First-principles data

crystal	symmetry	system	method	Voigt–Reuss–Hill shear modulus [GPa]	modulus of elasticity (Hill average) [GPa]	Poisson's ratio (Hill)	Vickers hardness (empirical model) [GPa]	polycrystalline longitudinal sound velocity [km/s]	aggregate shear-wave velocity VS [km/s]
tetragonal GeSi2Sn	#115	3/3 superlattice	MACE-MPA-0 (machine-learned potential)	30.31	79.36	0.309	4.577	5.115	2.688